compound; symmetry; theory; remark; formation energy [eV per atom]
TiNiSi (titanium nickel silicide); P6̄2m, #189; DFT-r2SCAN; doubtful: it includes the strain energy of another functional's geometry; -0.82
spinel In₂CdO₄; Fd3̄m, #227; MACE-MPA-0+D3(BJ) (machine-learned potential); -; -1.67
CdSiCS; P3m1; DFT-PBEsol; -; 0.05
PbCdSe₂ (lead cadmium selenide); P3m1, #156; DFT-PBE; doubtful: it includes the strain energy of another functional's geometry; -0.47
Sn₂CSi₅; Cmm2, #35; TPSS; doubtful: it includes the strain energy of another functional's geometry; 0.34
YInGaAs₃ (yttrium indium gallium arsenide); C2/m, #12; PET-OMat-S (machine-learned potential); -; -0.39
TaTi₂IrO₈ (tantalum titanium iridium oxide); Pmmm, #47; BLYP; doubtful: it includes the strain energy of another functional's geometry; -2.60
Ge₂Au₂Te₅; P3̄m1, #164; rev-vdW-DF2; -; -0.05